Computed values

Formula, Space group, System, Theory, Remark, Result
PbBrI, Pnma, "(010) surface, 11.2 Å film", PBEsol, -, electron affinity (EA) 3.98 eV
La2PTe, R3m, "neutral Te interstitial, 28-atom cell", HSE06, -, DOS near E_F (about ±0.4 eV) 0.361 states/eV per atom
orthorhombic PdCu5, #65, "Cu-site Ag (AgCu) (site 1 of 3), substitution level 1/30", r²SCAN, -, cell length a 3.727 Å; lattice parameter b 10.64 Å; c 3.701 Å; mean distance between the dopant and its 12 nearest neighbours 2.657 Å; ΔV_atom/V_atom 1.366 %
tetragonal La2Pd4As3P, #115, "Pd-site Ag (AgPd) (site 1 of 3), substitution level 1/16", PET-MAD-S 1.6 (machine-learned potential), -, substitution energy E_sub 0.96 eV
orthorhombic FrTl3I4, #65, "neutral Tl vacancy (VTl) (site 2 of 2), 32-atom host supercell", r²SCAN, -, average outward displacement of the defect's nearest neighbors 0.301 Å; maximum displacement of a host atom from its unrelaxed position 0.376 Å
rhombohedral InAlPSb, #160, "(11-20) face, 8.4 Å thick layer", PBEsol, -, surface energy γ 0.36 J m-2
tetragonal Sc4TiIr5, #123, "(1 1 0) face, 8.7 Å thick layer", r²SCAN+SOC, doubtful: it includes the strain energy of another functional's geometry, surface energy γ 2.06 J m-2
W3CrB4, Imm2, "(100) surface, 7.7 Å film", r²SCAN, -, surface energy γ 3.85 J m-2
hexagonal Pt5Ni, #189, "(10-10) face, 8.1 Å thick layer", PBEsol, -, DOS near E_F (about ±0.2 eV) 1.835 states/eV per atom; spin polarization near the Fermi level -15.06 %; largest atomic spin magnetic moment 0.792 Bohr magnetons
monoclinic La6Cu3Zn11InGa9, #3, -, HSE06, "doubtful: the average over energy may be far from the value at the Fermi level itself, and can even change the other way", DOS near E_F (about ±0.4 eV) 0.335 states/eV per atom
orthorhombic In2Ga2Al3Sb7, #44, "neutral Sb-on-In antisite (SbIn), 28-atom cell, μ_i = μ_i(pure element)", HSE06, -, formation energy E_f 1.81 eV
rhombohedral CaIrO3, #148, "(0001) face, 4.8 Å thick layer", r²SCAN, -, DOS near E_F (about ±0.2 eV) 0.339 states/eV per atom; spin polarization near the Fermi level -81.15 %; largest atomic spin magnetic moment 0.528 Bohr magnetons
monoclinic Cu3O2F2, #14, "(0 1 0) face, 6.0 Å thick layer", WC, -, DOS near E_F (about ±0.2 eV) 0.469 states/eV per atom; spin polarization near the Fermi level -39.48 %; largest atomic spin magnetic moment 0.483 Bohr magnetons
tetragonal HfPd2In, #123, "(1 1 0) face, 4.7 Å thick layer", PBEsol, -, surface energy γ 1.24 J m-2
tetragonal TiNb4Mo5, #123, -, PET-OMAD-S (machine-learned potential), -, formation enthalpy -0.09 eV atom⁻¹
YNb2B6, P6/mmm, "(10-10) surface, 4.7 Å film", PBEsol, -, DOS near E_F (about ±0.2 eV) 0.536 states/eV per atom